Computed values

Q: What does r2SCAN+rVV10 give for HfCl4 adsorbed on a full inhibitor layer of phenol (bound by phenol + OH* → C6H5O* + H2O; 4.1 per nm²) on amorphous SiO2 with 4.1 OH per nm² (1.45 nm² cell) (remark: not checked against measurements; one patch of a glass that a learned potential made; the slab has a lower form)?
A: The energy of molecular adsorption, with negative values meaning bound is -0.55 eV.

Q: What does r2SCAN+rVV10 give for (cyclopentadienyl)indium adsorbed on a full inhibitor layer of (dimethylamino)trimethylsilane (bound by SiMe3(NMe2) + H* → SiC3H9* + C2H7N; 2.5 per nm²), less one molecule per cell, on amorphous HfO₂ surface bearing 6.7 OH groups per nm² (cell footprint 1.19 nm²) (remark: not checked against measurements; one patch of a glass that a learned potential made)?
A: The energy of molecular adsorption, with negative values meaning bound is -0.74 eV.

Task: estimate the optB88-vdW//r2SCAN+rVV10 result for tricarbonyl(trimethylenemethane)ruthenium adsorbed on a full inhibitor layer of benzoic acid (bound by PhCOOH → C7H5O2* + ½ H2; 5.6 per nm²) on TiN(100) (clean surface) (cell footprint 1.78 nm²) (remark: not checked against measurements).
Answer: energy of molecular adsorption, with negative values meaning bound -0.53 eV

Task: estimate the rev-vdW-DF2//r2SCAN+rVV10 result for HfCl4 adsorbed on a full inhibitor layer of butyltrihydroxysilane (bound by Si(nBu)(OH)3 → SiC4H11O3* + ½ H2; 5.1 per nm²) on clean Ru(0001) surface (cell footprint 1.57 nm²) (remark: not checked against measurements).
Answer: energy of molecular adsorption, with negative values meaning bound -0.32 eV